SrCaSi (P31m), neutral Ca-on-Sr antisite, 27-atom cell | PBEsol | mean outward shift of the defect site's first shell of neighbours: -0.025 Å | largest shift of a host atom: 0.042 Å
SnGe6Se3Te4 (Cm), neutral vacant Se site (Vac_Se) (site 1 of 3), simulation box of 42 atoms | rVV10 | mean outward shift of the defect site's first shell of neighbours: -0.106 Å | largest shift of a host atom: 0.307 Å
TaVW4 (P4/mmm), neutral Ta-on-W antisite defect (Ta_W) (next to 4 Ta, 1 V and 9 W), simulation box of 24 atoms | r2SCAN | mean outward shift of the defect site's first shell of neighbours: 0.011 Å | largest shift of a host atom: 0.021 Å
Ti3In (Pm-3m), neutral Ti-on-In antisite defect (Ti_In), simulation box of 32 atoms | r2SCAN | mean outward shift of the defect site's first shell of neighbours: -0.055 Å | largest shift of a host atom: 0.055 Å
Pt3NiCuAl7 (Amm2), neutral vacant Pt site (Vac_Pt) (next to 7 Al and 1 Ni), simulation box of 24 atoms | r2SCAN | mean outward shift of the defect site's first shell of neighbours: -0.064 Å | largest shift of a host atom: 0.340 Å
Hf10PtSb5 (C2), neutral vacant Hf site (Vac_Hf) (6-fold site), simulation box of 32 atoms | r2SCAN | mean outward shift of the defect site's first shell of neighbours: -0.157 Å | largest shift of a host atom: 0.208 Å
V2RhPt (Cmmm), neutral vacant vanadium site (Va_V), simulation box of 32 atoms | r2SCAN | mean outward shift of the defect site's first shell of neighbours: -0.013 Å | largest shift of a host atom: 0.028 Å
RhCoAl2 (Fm-3m), neutral Rh-on-Al antisite, 32-atom cell | r2SCAN | mean outward shift of the defect site's first shell of neighbours: 0.049 Å | largest shift of a host atom: 0.067 Å
PbCdS2 (P1), neutral S-on-Pb antisite defect (S_Pb) (site 3 of 3), simulation box of 24 atoms | r2SCAN | mean outward shift of the defect site's first shell of neighbours: -0.055 Å | largest shift of a host atom: 0.487 Å
ScInSe2 (R-3m), neutral Sc vacancy, 28-atom cell | r2SCAN | mean outward shift of the defect site's first shell of neighbours: 0.093 Å | largest shift of a host atom: 0.378 Å
Sr5Ga2Al3Sn (P-6m2), neutral Ga-on-Al antisite defect (Ga_Al), simulation box of 33 atoms | r2SCAN | mean outward shift of the defect site's first shell of neighbours: 0.004 Å | largest shift of a host atom: 0.021 Å
BaSc2HfO6 (Pmc2_1), neutral Sc-on-Ba antisite defect (Sc_Ba), simulation box of 40 atoms | r2SCAN | mean outward shift of the defect site's first shell of neighbours: -0.415 Å | largest shift of a host atom: 0.722 Å
ordered InTe0.4Se0.2S0.4 (C2/m), neutral Se-on-Te antisite defect (Se_Te), simulation box of 30 atoms | r2SCAN | mean outward shift of the defect site's first shell of neighbours: -0.110 Å | largest shift of a host atom: 0.123 Å
In3Ga2AlN6 (P2), neutral vacant N site (Vac_N) (next to 1 Al, 1 Ga and 2 In), simulation box of 24 atoms | r2SCAN | mean outward shift of the defect site's first shell of neighbours: -0.002 Å | largest shift of a host atom: 0.242 Å
CsNa2Bi (P-3m1), neutral vacant Na site (Vac_Na) (11-fold site), simulation box of 32 atoms | r2SCAN | mean outward shift of the defect site's first shell of neighbours: -0.109 Å | largest shift of a host atom: 0.268 Å
MnCu2O5 (C2/m), neutral vacant O site (Vac_O) (2-fold site), simulation box of 32 atoms | r2SCAN (remark: doubtful: the result may have an error that comes from the set-up or the analysis) | mean outward shift of the defect site's first shell of neighbours: 0.215 Å
VCrPd14 (P4/mmm), neutral vanadium-on-Pd antisite defect (site 3 of 5), simulation box of 32 atoms | PBEsol (remark: doubtful) | mean outward shift of the defect site's first shell of neighbours: -0.045 Å | largest shift of a host atom: 0.070 Å
ScAsTe (P4/nmm), neutral vacant Te site (Vac_Te), simulation box of 24 atoms | r2SCAN | mean outward shift of the defect site's first shell of neighbours: 0.131 Å | largest shift of a host atom: 0.143 Å
ordered Hf0.75Zr0.25Ru (Pmmm), neutral vacant Ru site (Vac_Ru) (next to 8 Hf), simulation box of 32 atoms | r2SCAN | mean outward shift of the defect site's first shell of neighbours: -0.050 Å | largest shift of a host atom: 0.054 Å
silicon (C2/m), neutral monovacancy (Vac_Si) (site 2 of 3), simulation box of 54 atoms | r2SCAN | mean outward shift of the defect site's first shell of neighbours: -0.110 Å | largest shift of a host atom: 0.356 Å
ZrMn6AlSn5 (P-6m2), neutral Al-on-Sn antisite defect (Al_Sn) (site 3 of 4), simulation box of 39 atoms | PBEsol | mean outward shift of the defect site's first shell of neighbours: -0.032 Å | largest shift of a host atom: 0.074 Å
Ba4Sc3O10 (I4/mmm), neutral vacant Sc site (Vac_Sc) (site 2 of 2), simulation box of 34 atoms | r2SCAN | mean outward shift of the defect site's first shell of neighbours: 0.103 Å | largest shift of a host atom: 0.303 Å
La4CoCl5 (C2/m), neutral Cl vacancy (site 1 of 3), 30-atom cell | r2SCAN | mean outward shift of the defect site's first shell of neighbours: 0.091 Å | largest shift of a host atom: 0.142 Å
ordered Sn0.125Ge0.875 (C2/m), neutral vacant Ge site (Vac_Ge) (site 2 of 5), simulation box of 32 atoms | r2SCAN | mean outward shift of the defect site's first shell of neighbours: -0.388 Å | largest shift of a host atom: 0.921 Å